Calculated properties

Within MS1, KRb3Cd2Cl4Br4 [Amm2] is found to have a volume of 34.1 Å³ per atom.
Within hybrid DFT (HSE06), a (010)-oriented FrHPo surface [Amm2, No. 38] (12.5 Å thick film) (remark: doubtful) is found to have a surface energy of 0.16 J/m².
Y<sub>2</sub>ScAlO<sub>6</sub> [R-3, No. 148] was studied in DFT-PBEsol, where its elastic constant C13 equals 60.50 GPa, its elastic constant C33 equals 243.4 GPa, its elastic constant C44 equals 61.14 GPa, its Poisson's ratio (Hill average) equals 0.281, its longitudinal speed of sound in a polycrystal equals 7.161 km/s and its transverse speed of sound in a polycrystal equals 3.955 km/s.
Within r2SCAN+SOC, Ag<sub>2</sub>In [Cmcm, No. 63] is found to have a density of states within about 0.2 eV of the Fermi level of 0.263 states/eV per atom.
Within hybrid DFT (HSE06), Cd substituting for Al (next to 4 As) in GaAl3PAs3 [Amm2] (1 in 18) (remark: doubtful: it includes the strain energy of another functional's geometry) is found to have a substitution energy of 2.25 eV.
A Sn<sub>Ti</sub> center in Ba<sub>3</sub>Ti<sub>2</sub>O<sub>6</sub> [I4/mmm, No. 139] (1 in every 6 substituted) was studied in hybrid DFT (HSE06) (remark: doubtful: the average over energy may be far from the value at the Fermi level itself, and can even change the other way), where its density of states within about 0.4 eV of the Fermi level equals 0.143 states/eV per atom.
Within DFT (r2SCAN), a neutral V<sub>Pd</sub> center (next to 8 Pd and 4 Sb) in Pd<sub>5</sub>Cu<sub>2</sub>Sb [C2/m, No. 12] (32-atom cell, chemical potentials of the pure elements) is found to have a defect formation energy of 0.55 eV.
Within PET-OMat-S (machine-learned potential), a Lu<sub>Sc</sub> center (site 3 of 3) in Sc<sub>5</sub>AsTe<sub>5</sub> [C2/m, No. 12] (1 in every 20 substituted) is found to have a substitution energy of -0.12 eV.
Within hybrid DFT (HSE06), a (110)-oriented α-NaVO<sub>3</sub> surface [C2/c, No. 15] (13.8 Å thick film) is found to have a surface energy of 0.28 J/m².
Within SG4, a (11-20)-oriented Hf<sub>2</sub>ZnC surface [R-3m, No. 166] (9.7 Å thick film) (remark: doubtful: it includes the strain energy of another functional's geometry) is found to have a surface energy of 2.54 J/m².
Within DFT-PBEsol, a Fe<sub>Ni</sub> center in Ni<sub>2</sub>GeO<sub>4</sub> [I4<sub>1</sub>/amd, No. 141] (1 in every 8 substituted) is found to have a substitution energy of -0.52 eV.
Within r2SCANh, Rb<sub>2</sub>MgCrH<sub>6</sub> [P-3m1, No. 164] is found to have a volume of 15.8 Å³ per atom.
Within DFT-PBEsol, a neutral Al vacancy (site 2 of 3) in TiCu2Al [P4mm] (48-atom cell) is found to have a density of states within about 0.4 eV of the Fermi level of 0.479 states/eV per atom.
A Bi<sub>Sb</sub> center in Ti<sub>6</sub>CSb [R-3, No. 148] (1 in every 4 substituted) was studied in r2SCAN+SOC, where its density of states within about 0.4 eV of the Fermi level equals 0.723 states/eV per atom.
Within DFT (r2SCAN), Ge<sub>5</sub>Si<sub>7</sub> [Pmm2, No. 25] is found to have a computed widest gap near the Fermi level of 0.646 eV and a computed gap between filled and empty levels of 0.646 eV.
Within DFT (r2SCAN), Cd substituting for Mg in Sr4Mg3 [Cmmm] (1 in 12) is found to have a density of states within about 0.4 eV of the Fermi level of 1.018 states/eV per atom.